First-principles data

Q: What does RPBE at r2SCAN's lattice give for the C-vacancy pair (C_{N}–Vac_{N}) in zinc-blende BN (charge +2, Cs symmetry, local vibrational mode: the only one, mainly a stretch of B-C) (remark: may lie within the host's longitudinal optical band)?
A: The harmonic vibrational wavenumber is 1381 cm-1.

Task: estimate the ωB97X-D3(BJ) result for the transition state of the gas-phase ligand exchange BBr3 + SiH2Cl2 → BHBr2 + SiHBrCl2 (singlet path).
Answer: bond-forming Si···Br distance 2.56 Å and Mayer bond order (MBO) of the Si–Br bond being formed 0.56

Task: estimate the r2SCAN+rVV10 result for the ligand transfer F* + Al(C2H5)3 → C2H5* + AlF(C2H5)2, which hands C2H5 to a top Al atom (originally bonded to 5 F) on five-coordinate site of α-AlF3(01-12) (surface unit cell of 1.92 nm²).
Answer: zero-point energy contribution to the activation energy from the adsorbed state -0.01 eV, ZPE correction to the transition-state energy (vs. separated reactants) -0.01 eV and change in zero-point energy on adsorption, before reaction 0 eV

Q: What does RPBE on r2SCAN geometries give for Mn dissolved in Al1 Mo3 [Pm-3n] (element-rich limits at μ_i = μ_i(pure element) or where a vacancy formation energy reaches zero, other compounds neglected) (remark: the same calculation in r2SCAN missed its lab check; this route is in doubt)?
A: The Q (V_Mo mechanism, equilibrium, Mo-rich, from the most stable site) is 6.06 eV and the activation energy for Mo-vacancy-mediated diffusion at equilibrium under Al-rich conditions, referenced to the most stable site is 5.53 eV.

Q: What does HSE06 on r2SCAN+rVV10 geometries give for Li/P co-doped zinc-blende GaN (4.17% Li and 4.17% P, as fractions of cation sites) (0 GPa, Ga44Li2P2N48 quasirandom supercell, single configuration) (remark: this method missed its lab check)?
A: The calculated band gap (counting any defect levels) is 1.72 eV.

Task: estimate the HISS + transition-state theory with a kT/h prefactor result for the oxygen vacancy near the interface between amorphous Al2O3 and SnO(001) (1.7 Å into the amorphous Al2O3 from interface 1, total charge +1, reaction: H in the O vacancy → the vacancy + H on a nearby anion) (remark: one path at one site in one model; the products have a lower arrangement; not checked against measurements).
Answer: log10 k_−1 (k_−1 in s⁻¹, reverse step, ZPE-corrected) at 125 °C 7.5 and log10 k_−1 (k_−1 in s⁻¹, reverse step, ZPE-corrected) at 400 °C 9.9

Q: What does PBEsol give for GeTe [R3m] (polar rhombohedral structure, in tension along [10-11], other stresses relaxed) (remark: not checked against measurements; the functionals may not fail in the same way)?
A: The engineering strain at the peak of the tensile stress–strain curve is 30 %.

Q: What does r2SCAN+rVV10 give for the etch step (*O)3SiF + Cl2(g) → (*O)2SiClF + *OCl (Cl2 breaking the Si-O back bond) on amorphous SiO2 with a surface OH density of 4.1 nm⁻² (fourfold-coordinated Si, initially 1.59 Å from F and 1.60/1.63/1.63 Å from its O neighbors, 1.63 Å bond dissociates, 1.45 nm² simulation cell) (remark: one patch of a glass that a learned potential made; one site of one small amorphous model; the reference surface relaxed to a lower form; the surface is metastable, as it has a lower form)?
A: The vibrational zero-point correction to ΔE_ads of the unreacted molecule is 0.01 eV and the zero-point energy difference, product minus isolated reactants is 0.01 eV.

Task: estimate the optB88-vdW//rev-vdW-DF2 result for the reaction Ru(acac)2(CO)2* → Ru(CH3C(O)CC(CH3)O)(acac)(CO)2* + H* on Al-terminated RuAl(100) precovered with 1.9 CH3CH(CH2)CH3 per nm² (1.61 nm² cell, acac: acetylacetonate) (remark: the same calculation in rev-vdW-DF2 missed its lab check on clean surfaces' barriers).
Answer: energy barrier for the surface reaction from the adsorbed initial state 1.27 eV and change in transition-state energy from the clean surface, with both energies relative to the gas -0.27 eV

Task: estimate the HSE06 result for the P-vacancy pair (P_{Si}–Vac_{O}) in zircon (ZrSiO4) (energetically preferred configuration in each charge state) (remark: the spin is unsure; not checked against measurements).
Answer: P_min (q = -1, E_F at VBM), lowest principal value of the elastic dipole tensor P_ij (P > 0 for expansion) -3.1 eV, middle eigenvalue of the elastic dipole tensor, charge state -1, E_F at the valence band maximum (positive for lattice expansion) -1.2 eV and most positive principal value of the elastic dipole tensor for charge state -1, Fermi level pinned at the VBM (positive for an expansive defect) 1.8 eV

Task: estimate the RPBE//rev-vdW-DF2 result for the reaction Ti(CH3)Cl3(g) + Si2Cl6(g) + 5 H2(g) → TiSi2(s) + CH4(g) + 9 HCl(g) (remark: this method missed its lab check, putting depositions too far uphill).
Answer: reaction energy (electronic) 5.27 eV, thermodynamic driving force as ΔG of reaction at 200 °C, each gas at 1 bar 3.37 eV, thermodynamic driving force as ΔG of reaction at 300 °C, each gas at 1 bar 2.96 eV and thermodynamic driving force as ΔG of reaction at 400 °C, each gas at 1 bar 2.56 eV

Q: What does r2SCAN+rVV10 on r2SCAN geometries give for one impact of a neutral 25 eV O atom on bare TiN(100) (incident along the normal, aimed at a point 0.1 Å from the highest Ti atom, on a line that passes 0.10 Å from Ti 0.2 Å below the top and 0.10 Å from N 2.2 Å below the top, slab at 0 K, at the moment of the greatest force on the projectile) (remark: not checked against measurements; the pseudopotentials make the closest collision's repulsion too high; one trajectory, not a mean)?
A: The potential energy referenced to the undisturbed surface and a distant projectile is 20.06 eV.

Task: estimate the r²SCAN result for an O atom (bonded to 1 Ga and 3 Zn; to 1 Ga and 2 Zn without the defect; 2.90 Å from the defect) at an O vacancy (charge +2; the missing O was bonded to 1 Ga and 3 Zn; nearest metals Zn at 2.0 Å, Zn at 2.5 Å, Zn at 2.8 Å, Zn at 2.8 Å and Ga at 3.0 Å) in In-Ga-Zn oxide (amorphous, 1:3:6 metal atomic ratio) (remark: such values missed their lab check; a learned potential made the glass; includes a lasting rearrangement of the glass).
Answer: ¹⁷O QCC (C_Q) -2.65 MHz and quadrupolar asymmetry parameter η_Q 0.46

Q: What does r2SCAN ΔSCF on r2SCAN+rVV10 geometries give for a C atom (bonded to 3 H and O) of intact adsorbed MeOH on Al2O3 (amorphous, bare surface) (surface concentration Γ = 0.90 nm⁻²) (remark: not checked against measurements; one small patch, and a learned potential made the glass; at best metastable, as a reacted form is lower)?
A: The C 1s ΔBE vs. C bonded to 3 H and O in MeOH gas is 1.10 eV, the initial-state part of the C 1s shift (relative to C bonded to 3 H and O in gaseous MeOH) is 2.22 eV and the final-state (screening) part of the C 1s shift (relative to C bonded to 3 H and O in gaseous MeOH) is -1.12 eV.

Task: estimate the r2SCAN+rVV10//rev-vdW-DF2 result for c-C(CH2)CHCHCHCH/Ir(100) (remark: the same calculation in rev-vdW-DF2 missed its lab check on binding energies).
Answer: adsorption free energy in the harmonic approximation at 200 °C and 10 Pa -3.43 eV, adsorption free energy in the harmonic approximation at 300 °C and 10 Pa -3.13 eV and adsorption free energy in the harmonic approximation at 400 °C and 10 Pa -2.83 eV

Q: What does HISS give for the N-Pt pair (N_{Si}–Pt_{Si}) in Si (μ_tot(q = +1) = 0 μB, μ_tot(q = 0) = 1 μB) (remark: one charge is never the lowest (negative U); such values missed their lab check)?
A: The 0 K emission peak width (FWHM) for capture of a CBM electron by the +1 charge state is 0.12 eV and the emission bandwidth at 0 K for hole capture by a center of charge 0 is 0.13 eV.

Q: What does RPBE//rev-vdW-DF2 give for CHCHCHCHCHCH* on Pt(111) (remark: the same calculation in rev-vdW-DF2 missed its lab check)?
A: The ΔE_form (ref. CH4(g) and H2(g)) is 7.79 eV.

Task: estimate the HSE06 on r2SCAN geometries result for an O atom (of a hydroxyl; neighbours Ga at 1.87 Å (which has 5 O), Ga at 2.14 Å (5 O); H at 0.971 Å; 0.97 Å from the defect) at interstitial H (charge -1; as a hydroxyl; nearest metals Ga at 2.3 Å, Ga at 2.8 Å, Ga at 2.8 Å, Ga at 2.8 Å and Ga at 3.2 Å) in amorphous In-Ga oxide (In:Ga = 1:5) (remark: such values missed their lab check; a learned potential made the glass; the structure isn't a minimum in HSE06; metals trap two of the electrons, and in HSE06 such forms are almost never as stable as charge +1; the sign means little, as η is near 1).
Answer: ¹⁷O QCC (C_Q) 6.42 MHz and quadrupolar asymmetry parameter η_Q 0.91

Q: What does r2SCAN ΔSCF on r2SCAN+rVV10 geometries give for an N atom (in C6H18N3Sn; bonded to 2 C and Sn, and to Al of the surface; one of 2 alike) of reacted Sn(NMe2)4 (split into C6H18N3Sn (on Al) and C2H6N (on Al)) on bare Al(111) (coverage 0.91 per nm²) (remark: not checked against measurements; other products may be lower)?
A: The vacuum-referenced N 1s binding-energy shift (using the adsorbate-free surface work function) relative to N bonded to 2 C and Sn in gaseous Sn(NMe2)4 is -1.24 eV, the initial-state ΔBE of N 1s (reference: N bonded to 2 C and Sn in Sn(NMe2)4 vapor, work function of the adsorbate-free surface added) is 0.91 eV and the final-state (screening) part of the N 1s shift (relative to N bonded to 2 C and Sn in gaseous Sn(NMe2)4, after adding the adsorbate-free surface's work function) is -2.15 eV.

Task: estimate the HSE06 result for the P-Sc pair (P_{C}–Sc_{Si}) in 4H-SiC (4H, charge state +1, S = 1/2, C(k) and Si(k) sites, approx. Cs symmetry).
Answer: N↑ − N↓ summed over all C atoms 0.86 electrons, N↑ − N↓ summed over all P atoms 0.01 electrons, N↑ − N↓ summed over all Sc atoms 0.09 electrons and N↑ − N↓ summed over all Si atoms 0.04 electrons

Task: estimate the one-shot HSE06 on r2SCAN+rVV10 orbitals and geometries result for a freestanding (110)-oriented film of GeO2 in the α-PbO2 structure (Pbcn, 4 cation layers thick) (reference cell for hkl: 4.3 × 5.3 × 4.8 Å, adsorbate loading per face: 3 H2O per 33 Å²) (remark: not checked against measurements; some molecules are loosely bound and turn easily; sensitive to the arrangement of H; the k-mesh can miss a band edge).
Answer: χ (bulk CBM, two-surface average) 4.76 eV

Task: estimate the r²SCAN result for Nb-doped MgZnO2 (Pmc2₁) with 3.12% of the Zn sites replaced by Nb (6.6×10²⁰ cm⁻³) (ordered alloy, neutral dopants in a periodic supercell, undoped r2SCAN lattice parameters, without SOC) (remark: the same calculation in HSE06 missed its lab check).
Answer: calculated band-gap change ΔE_g for jellium electron doping of the pure host to the same carrier concentration -0.014 eV, increase in the optical gap ΔE_g,opt (undoped host, equal electron density in jellium) 0.747 eV, optical mass of the pristine host at the same free-electron density with compensating jellium 0.438 m_e and bare free-carrier plasmon energy of the impurity-free host with the same number of added electrons in jellium 1.44 eV

Task: estimate the r2SCAN ΔSCF on r2SCAN+rVV10 geometries result for an N atom (bonded to 2 C and Si, and to Ru of the surface) of intact adsorbed SiH2(NEt2)2 on Ru(0001), with a quarter layer of O in hcp hollows (2×2) (coverage 0.57 per nm²) (remark: its lab check passed, but had no case like this; partly dissociated, with a bond stretched by over 18%; at best metastable, as a reacted form is lower; a bond of the surface opens).
Answer: BE(N 1s) relative to the Fermi edge with single-line experimental calibration 398.52 eV

Q: What does r2SCAN on r2SCAN+rVV10 geometries give for a Pca2_1 Hf0.5Zr0.5O2 (011) slab in vacuum (8 cation layers) (polarization along c, alternating Hf and Zr planes, biaxially strained by +1.5%, passivated with 1 OH⁻ (positive face) and 1 H⁺ (negative face) per 39 Å² cell) (remark: not checked against measurements; the bare film is only metastable)?
A: The H2O adsorption energy per pair of charges placed on the faces, relative to the clean slab (negative if exothermic) is -3.161 eV.

Task: estimate the PBEsol on HSE06 geometries result for the Ge-Ge pair (Ge_{Zr}–Ge_{Zr}) in monoclinic ZrO2 (charge +1, spin 1/2, about Ci symmetry, nucleus: Zr with 7 O at 2.05 to 2.30 Å, 4.52 Å from the atom with the most spin, mean of 2 alike).
Answer: C_Q(⁹¹Zr) -26.5 MHz and N↑ − N↓ in the atom's Voronoi cell 0.001 electrons

Q: What does LAK ΔSCF on r2SCAN geometries give for an Al atom (bonded to 1 Cl at 2.24 Å and 8 Ti at 2.66 to 3.20 Å; bonded to the added Cl; 0.3 Å into the electrode from the electrode's outer plane) at Cl on O's site (1.9 Å into the amorphous HfO2 from the electrode's outer plane) in a stack of amorphous HfO2 film with Ti3AlC(001) top and bottom electrodes (remark: atoms' shifts narrowly missed their lab check; one small model of the interface; the stack's own moments are left out)?
A: The Al 2p XPS peak position in binding energy (E_F = 0, calibrated to one measured peak) is 72.60 eV.

Task: estimate the HSE06 result for the Sr-vacancy pair (Sr_{Hf}–Vac_{O}) in m-HfO2 (charge +1, spin 1/2, on the O site with 3 Hf at a mean 2.08 Å, about C1 symmetry, nucleus: O with 3 Hf at 2.05 to 2.19 Å, 2.38 Å from the atom with the most spin) (remark: this charge is never the stable one).
Answer: isotropic part of the ¹⁷O hyperfine tensor -37.8 MHz, axial component of the ¹⁷O hyperfine tensor, (A∥ − A_iso)/2 -38.2 MHz, eQV_zz/h at the ¹⁷O nucleus -3.60 MHz, electric field gradient asymmetry parameter 0.36, N↑ − N↓ in the atom's Voronoi cell 0.230 electrons and integrated s spin density inside the atomic PAW sphere 0.006 electrons

Q: What does HSE06 give for interstitial H near the interface of amorphous La2O3 on amorphous HfO2 (5.3 Å into the amorphous La2O3 from interface 2, bonded to 1 La + 1 O at charge +1, bonded to 3 La at charge -1, Fermi level at the VBM of amorphous La2O3, against H2 molecules) (remark: one site in one model; includes a wider rearrangement of the stack; the H stays a proton, with its electrons on the stack's own atoms; not checked against measurements)?
A: The ΔE_f, charge state 0 is 0.87 eV.

Task: estimate the RPBE//r2SCAN+rVV10 result for the reaction 1/2 O2(g) → O(surface) on ZrN (100) surface, bare before adsorption, with 9.5 × 10¹⁴ O atoms/cm² adsorbed (surface unit cell of 0.84 nm²) (remark: not checked against measurements; a rebuilt layer, which a real surface needn't reach; the slab may be too thin).
Answer: coverage-averaged reaction energy, 0 → this coverage -3.59 eV and coverage-averaged reaction energy, 7.2 nm⁻² → this coverage -3.20 eV

Task: estimate the r2SCAN-D4//ωB97X-D3(BJ) result for the gas-phase reaction SiCl(CH3)3 + CH3SH → Si(CH3)3(SCH3) + HCl (remark: the same calculation in ωB97M-V missed its lab check on activation energies).
Answer: singlet TS enthalpy relative to isolated reactants (T = 298 K) 128.7 kJ/mol

Q: What does r2SCAN ΔSCF on HSE06 geometries give for a Si atom (bonded to 2 Si at 2.41 to 2.47 Å and 1 Ge at 2.58 Å; 1.7 Å from the defect's centre; 0.5 Å into the Si from the interface) at a Si vacancy (charge -2; 0.7 Å into the Si0.5Ge0.5 from the interface) in a stack of coherently strained Si0.5Ge0.5 on (001) silicon (remark: atoms' shifts narrowly missed their lab check; one small model of the interface; the frozen core made Si's shifts 12% too large in test molecules)?
A: The ΔE_B(Si 2p) relative to the same atom in the defect-free system is -0.18 eV.

Q: What does r²SCAN give for fluorine substituting for oxygen in amorphous indium gallium zinc oxide (In:Ga:Zn = 1:2:1) (O site, bond lengths before defect formation: 1.84 Å to Ga, 1.92 Å to Zn, 2.10 Å to In, ε_F at CBM, vs. ½F2 and ½O2) (remark: a learned potential made the glass; not checked against measurements; one site in one model; includes a lasting rearrangement of the glass)?
A: The ΔE_f (charge +1) is -0.97 eV.